DFT results

[DFT (PBEsol)] monoclinic Pt2Co3NiCu6 (Cm): mean atomic volume = 11.8 Å³ per atom
[EAM (force field)] orthorhombic Ti4Pd3Pt (Fmm2): mean atomic volume = 16.5 Å³ per atom
[r2SCAN+SOC] hexagonal SrMg6Zn4 (P-6m2): mean atomic volume = 21.1 Å³ per atom
[SevenNet-0 (machine-learned potential)] Ca2CoMoO6 (I4/m): mean atomic volume = 12.0 Å³ per atom
[SevenNet-0 (machine-learned potential)] orthorhombic MoCo (Pmma): mean atomic volume = 12.9 Å³ per atom
[DFT (r2SCAN)] rhombohedral RuRh2Co (R-3m): mean atomic volume = 13.1 Å³ per atom
[DFT (PBEsol)] hexagonal La3CoGa3Sn2 (P-62m): mean atomic volume = 23.4 Å³ per atom
[DFT (PBEsol)] Ta6Nb (C2/m): mean atomic volume = 17.6 Å³ per atom